First-principles data

Formula & Symmetry & Case & Theory & Remark & Result \\
\hline
isolated neutral Sc–Sb diatomic system & - & unrestricted formalism, lowest electronic state obtained & scalar-relativistic r2SCAN & - & spin-squared expectation value ⟨S²⟩ at 2 Å 0.00; spin-squared expectation value ⟨S²⟩ at 2.2 Å 0.00; spin-squared expectation value ⟨S²⟩ at 2.4 Å 0.00 \\
Mo & Im-3m & freestanding 0.75-nm-diameter nanowire oriented along the [100] direction, 9 atoms per unit cell & r²SCAN & magnetic here, unlike the bulk, perhaps spuriously; functionals differ widely on its moments; another spin state competes & density of states at the Fermi level 1.07 states/(eV atom) \\
RuAl & Pm-3m & freestanding 0.57-nm-diameter nanowire oriented along the [111] direction, 10-atom Al5Ru5 repeat unit & RPBE on rescaled r2SCAN geometries & this method missed its lab check on elements' work functions & workfunction ϕ 4.28 eV \\
a-HfO2 (6.7 OH/nm²) & - & tetrakis(dimethylamido)hafnium adsorbed on a full inhibitor layer of (diethylamino)trimethylsilane (bound by SiMe3(NEt2) + H* → SiC3H9* + C4H11N; 2.5 per nm²), 1.19 nm² supercell & ωB97M-V//r2SCAN+rVV10 & not checked against measurements; one patch of a glass that a learned potential made & E_ads of the molecule (negative = bound) -1.02 eV \\
gaseous ReO(OH)⁺ & - & quartet, cation of: hydroxooxorhenium & B2GP-PLYP-D3(BJ)//ωB97X-D3(BJ) & the doublet is spin-contaminated, so the true gap may differ much & Eel(doublet) − Eel(quartet) 0.46 eV \\
a-InGaZnO (In:Ga:Zn = 2:3:1) & - & O atom (bonded to 1 In, 1 Ga and 1 Zn; 3.43 Å from the defect) at interstitial H (charge -1; as a hydroxyl; nearest metals Ga at 2.5 Å, Ga at 2.6 Å, Ga at 2.6 Å, In at 2.9 Å and In at 2.9 Å) & LAK on r2SCAN geometries & such values missed their lab check; a learned potential made the glass; it may ionize in a larger cell; metals trap two of the electrons, and in HSE06 such forms are almost never as stable as charge +1 & ¹⁷O NMR quadrupolar coupling parameter C_Q 4.71 MHz \\
dried amorphous SiO2 surface exposing strained Si sites (free OH density 1.4 nm⁻²) & - & reaction Mo(CO)6 → Mo(CO)5* + CO, A = 1.45 nm², P = 10 Pa & transition-state theory on HSE06-D3(BJ)//r2SCAN+rVV10 & r2SCAN+rVV10 missed its lab check on sticking probabilities; one patch of a glass that a learned potential made; the slab has a lower form & Arrhenius activation energy referenced to the adsorbed state at 250 °C 1.29 eV; log10 of the forward rate constant from the adsorbed state (s⁻¹) at 250 °C 0.9; log10(k_−1/s⁻¹) for the reverse step at 250 °C 8.1; log10 of the reactive sticking probability at 250 °C -9.9 \\
2×1-reconstructed (100) face of silicon with each row consisting of identically oriented NH2–Si–Si–H dimers & - & band of the bend of NH bonded to two Si (mixed with the wag of NH2 bonded to Si; the lower in wavenumber of 2 such; one mode per cell) at the reacting site after the step N-H* + SiMe3(NMe2) → N-SiMe3* + HNMe2, cell area 1.2 nm² & r2SCAN+rVV10 & not checked against measurements; this method's intensities are noisy on Si and Ge, and weak ones by twofold or more; the product may have lower forms & IR band intensity per simulation cell (electric field along the surface normal) 12 km/mol \\
formation of MoNI2* and HI* from MoNI3* and H* on the (001) facet of β-Mo2N terminated by both molybdenum and nitrogen & - & - & rev-vdW-DF2 & this method puts whole depositions too far uphill; the program warned about an electronic state & surface reaction energy ΔE, each adsorbate in its own cell 1.90 eV \\
the reactant complex of the gas-phase oxidative addition Pt(acac)2 + HCl → PtH(acac)2Cl & - & singlet; acac: acetylacetonate & ωB97M-V//ωB97X-D3(BJ) & not checked against measurements & 298 K enthalpy referenced to the isolated reactants -28.9 kJ mol⁻¹ \\
reaction Al(Cp)* → Al* + (Cp)* on Al/Sc-terminated Al3Sc(111) & - & - & harmonic transition-state theory on optB88-vdW//rev-vdW-DF2 & the same calculation in rev-vdW-DF2 missed its lab check on barriers & 200 °C forward rate constant, log10(k/s⁻¹) 8.8; 300 °C forward rate constant, log10(k/s⁻¹) 9.3; 400 °C forward rate constant, log10(k/s⁻¹) 9.7; common logarithm of the rate constant of the back reaction in s⁻¹ per site, at 300 °C and unit coverages 4.5; base-10 logarithm of the reactive sticking coefficient at 300 °C 0.0 \\
uncovered Ru(0001) compared with a SiOCH surrogate, methylated amorphous SiO2 carrying 2.8 Si-bound CH3 and 1.4 OH per nm² & - & initial uptake of bis(ethylcyclopentadienyl)ruthenium after the inhibitor 1-hexyne (100 Pa; a layer with a one-molecule gap in each cell wherever it stays), 10 Pa precursor partial pressure & transition-state theory on rev-vdW-DF2//r2SCAN+rVV10 (no better than guessing on published processes) & this method missed its lab check on sticking probabilities; first steps on ideal surfaces, not a film's selectivity; one patch of a glass that a learned potential made; the slab may have a lower form; this approach missed its lab check on selectivity; uptake on Ru(0001) is rough; uptake on SiOCH may be too high & log10 of the Ru(0001)/SiOCH uptake rate ratio at 250 °C -8.2; log10 of the Ru(0001)/SiOCH uptake rate ratio at 350 °C -7.7 \\
gas-phase reaction HfCl4 + SiH3OSiOSiH3 → Hf(SiCl(OSiH3)2)Cl3 & - & second reactant: a molecular model of a twofold Si, which is a silylene; surface modeled: silica & CCSD(T)//ωB97X-D3(BJ) & not checked against measurements; its basis overbinds saddles with such heavy atoms, so the barrier is probably too low & TS enthalpy at 298 K relative to separated reactants (singlet pathway, step 1 of 2) -47.3 kJ mol⁻¹ \\
SiH3 adlayer on the Si-terminated PtSi(011) surface (axes b < a < c) & - & surface cell area 1.58 nm² & optB88-vdW//rev-vdW-DF2 & not checked against measurements & adlayer formation energy per adsorbate at 0.6/nm², with gaseous SiH4 and H2 as reference states -0.91 eV; adlayer formation energy per adsorbate at 2.5/nm², with gaseous SiH4 and H2 as reference states -0.94 eV; adlayer formation energy per adsorbate at 3.8/nm², with gaseous SiH4 and H2 as reference states -0.92 eV; adlayer formation energy per adsorbate at 5.1/nm², with gaseous SiH4 and H2 as reference states -0.91 eV; adlayer formation energy per adsorbate at 5.7/nm², with gaseous SiH4 and H2 as reference states -0.81 eV; adlayer formation energy per adsorbate at 6.3/nm², with gaseous SiH4 and H2 as reference states -0.72 eV \\
ZrO2:Ca (Pca2₁, 3.12% cation-site substitution, 1.56% of O sites vacant for charge balance) & - & on a (001) polar-phase template at +2% epitaxial strain, in its own energetically favored orientation, one Zr31CaO63 quasirandom configuration & LDA & not checked against measurements & relative energy with respect to the ferroelectric Pca2_1 film -13.2 meV per formula unit \\
layer of Si adatoms on the Ni-terminated (100) face of delta-phase Ni2Si (axes b < a < c) & - & surface cell area 1.05 nm² & rev-vdW-DF2 & not checked against measurements; the surface itself rearranges; at best metastable in rev-vdW-DF2 & adlayer formation energy per adsorbate at 21.0/nm², with gaseous SiH4 and H2 as reference states -0.16 eV \\